Bi₂Cu₂O₂SeS in P4mm was studied in r2SCAN meta-GGA, where its average LO phonon energy equals 30 meV.
Within r2SCAN meta-GGA, ilmenite-type MgSnO3 in R-3 is found to have an average LO phonon energy of 78 meV.
Ga₂AlN₃ in Imm2 was studied in r2SCAN meta-GGA, where its average LO phonon energy equals 96 meV.
Within r2SCAN+rVV10 and r2SCAN, Ba₂Hf₃Se₈ in C2/m is found to have an average LO phonon energy of 23 meV.
Within r2SCAN meta-GGA, SrCuAlSe₃ in P2₁/m is found to have an average LO phonon energy of 29 meV.
Sr₄Zr₄O₁₁ in P1 was studied in r2SCAN meta-GGA, where its average LO phonon energy equals 65 meV.
Within r2SCAN meta-GGA, Ca₂MgP₂ in Cmc2₁ is found to have an average LO phonon energy of 40 meV.
Within r2SCAN+rVV10 and r2SCAN, CuGa₂AsTe₂ in I4̄m2 is found to have an average LO phonon energy of 28 meV.
Er2ZnS4 in Pnma was studied in r2SCAN meta-GGA, where its average LO phonon energy equals 36 meV.
LaGaSe2 in Cm was studied in r2SCAN+rVV10 and r2SCAN, where its average LO phonon energy equals 22 meV.
Bi₃Ga₅O₁₂ in Ia3̄d was studied in r2SCAN meta-GGA, where its average LO phonon energy equals 50 meV.
Within r2SCAN+rVV10 and r2SCAN, MgCd4S5 in R3m is found to have an average LO phonon energy of 39 meV.
Within r2SCAN meta-GGA, Lu15YO24 in C2 is found to have an average LO phonon energy of 70 meV.
Within r2SCAN meta-GGA, Li₆MoN₄ in P4₂/nmc is found to have an average LO phonon energy of 85 meV.
Within r2SCAN meta-GGA, pyrochlore thulium stannate is found to have an average LO phonon energy of 58 meV.
Within r2SCAN meta-GGA, Cu6NbVSe8 in P-42m is found to have an average LO phonon energy of 28 meV.
Within r2SCAN meta-GGA, CsGa₃ in I4̄m2 is found to have an average LO phonon energy of 14 meV.
Within r2SCAN meta-GGA, ZnHfN₂ in P3m1 is found to have an average LO phonon energy of 73 meV.
Within r2SCAN meta-GGA, MgZnSi2As4 in I-4 is found to have an average LO phonon energy of 39 meV.
BiGaO₃ in Pmc2₁ was studied in r2SCAN meta-GGA, where its average LO phonon energy equals 51 meV.
YPS4 in P-1 was studied in r2SCAN+rVV10 and r2SCAN, where its average LO phonon energy equals 33 meV.
CaHBr in P4/nmm was studied in r2SCAN+rVV10 and r2SCAN, where its average LO phonon energy equals 46 meV.
NaPrTe₂ in Fd3̄m was studied in r2SCAN+rVV10 and r2SCAN, where its average LO phonon energy equals 21 meV.
Within r2SCAN meta-GGA, Cu₂MgSiSe₂S₂ in C2 is found to have an average LO phonon energy of 41 meV.